- bare Cu(111), one impact of a neutral 75 eV Ar atom, incident along the normal, aimed at a point 0.1 Å from the middle of the widest gap between the top atoms, on a line that passes 1.36 Å from Cu at the top and 1.47 Å from Cu at the top, slab at 0 K, depths below the host's highest atom, negative above it: r²SCAN molecular dynamics (remark: one trajectory, not a mean) kinetic energy of the slab (at 0.7 fs) 0.00 eV, kinetic energy of the slab (at 4.1 fs) 0.00 eV, kinetic energy of the slab (at 7.5 fs) 0.00 eV, kinetic energy of the slab (at 11 fs) 0.00 eV, kinetic energy of the slab (at 14.5 fs) 0.09 eV, kinetic energy of the slab (at 18.2 fs) 1.91 eV
- Si(100)-(2×1) surface with all dimers doubly occupied by F (one per dimer atom), one impact of a neutral 5 eV H atom, normal incidence at 0 K, aimed 0.1 Å off the highest Si, the path missing an F 1.5 Å above the top by 0.59 Å and a top-level Si by 0.10 Å, z measured downward from the host's highest atom, negative above it: r²SCAN molecular dynamics (remark: the total energy wasn't well conserved; one trajectory, not a mean) kinetic energy of the slab (at 13.9 fs) 0.52 eV, kinetic energy of the slab (at 16.7 fs) 0.48 eV, kinetic energy of the slab (at 30.9 fs) 0.79 eV, kinetic energy of the slab (at 47.2 fs) 0.81 eV, kinetic energy of the slab (at 66.8 fs) 0.42 eV, kinetic energy of the slab (at 86.2 fs) 0.63 eV